DFT results

MoBO3 in R-3c, no. 167, start: r²SCAN; G0W0@r2SCAN; G₀W₀(r²SCAN) bandgap 3.27 eV; minimum direct quasiparticle gap within a single spin channel (G_0W_0, r²SCAN starting point) 3.42 eV; spin splitting of the conduction band edge (r2SCAN+G0W0) 0.00 eV; valence band edge spin splitting (G0W0 on r2SCAN) 0.00 eV